Compound & Symmetry & Functional & Remark & Result \\
\hline
intermetallic NbRh & No. 11 & PBEsol & - & electrical resistivity at 300 K 20.8 uOhm cm \\
K2H6GeO6 & R-3 & TASK & doubtful & harmonic average of the effective mass of holes over crystal directions 6.269 m_0 \\
CuAlSiSe4 & I-4 & PBEsol & - & static refractive index n(0) averaged over directions 2.800 \\
AgAl$_{3}$As$_{2}$Se$_{2}$ & No. 115 & LDA & - & m$_{e}$* 0.12 m_0 \\
InAg6Al & P-6m2 & HISS & - & density of electronic states g(E) within roughly 0.2 eV on either side of the Fermi level 0.283 states/eV per atom \\
rubidium iron fluoride RbFeF$_{6}$ & No. 166 & r2SCAN & without LO-TO splitting & highest optical phonon frequency at Γ 682 cm⁻¹ \\
lead cadmium tin selenide Pb$_{2}$CdSnSe$_{4}$ & No. 160 & OFR2 & - & volume 26.4 Å³/atom \\
ordered Cd$_{0.25}$Zn$_{0.75}$O & No. 160 & PBEsol & - & bulk modulus B 130 GPa \\